| formula | case | functional | shortest Ni–Al bond [Å] | maximum bond distance r_max(Ni–Al) [Å] | shortest Ni-Ni bond distance [Å] | longest Ni–Ni bond length [Å] | distance from surface Ni to the bonded Zr atom of the adsorbate [Å] |
|---|---|---|---|---|---|---|---|
| bare NiAl(110) | surface Ni atom (bonded to 6 Al and 4 Ni, and to Zr of the adsorbate; 0.1 Å below the adsorbate-free surface's top heavy atom) beside intact adsorbed Zr(NMe2)4, coverage 1.08 per nm² | r2SCAN+rVV10 | 2.43 | 2.53 | 2.80 | 2.84 | 2.70 |